DFT results

OH-covered Cu$_2$O(100) (5.6 bridging OH per nm²), a model for native Cu oxide, reaction O-H* + HfCl4 → O-HfCl3* + HCl at a full inhibitor layer of (dimethylamino)trimethylsilane (bound by SiMe3(NMe2) + H* → SiC3H9* + C2H7N; 2.8 per nm²), less one molecule per cell,, supercell area of 1.43 nm²
functional: optB88-vdW//r2SCAN+rVV10
remark: not checked against measurements
transition-state level, with the zero of energy at the separated reactants: -0.47 eV
activation energy from the adsorbed state: 1.11 eV
TS energy on the inhibited surface relative to that on the uninhibited surface, each at its best site: 0.21 eV
reaction energy from the separated reactants to the adsorbed products: -0.62 eV
reaction energy from the separated reactants to the separated products: -0.46 eV

adsorbed SiCl$_2$ on Ru(0001)
functional: detailed balance with unit sticking on optB88-vdW//rev-vdW-DF2
remark: the same calculation in rev-vdW-DF2 missed its lab check on binding energies
log10(k$_{des}$/s⁻¹) at 200 °C: -17.0
log10(k$_{des}$/s⁻¹) at 300 °C: -11.1
log10(k$_{des}$/s⁻¹) at 400 °C: -7.0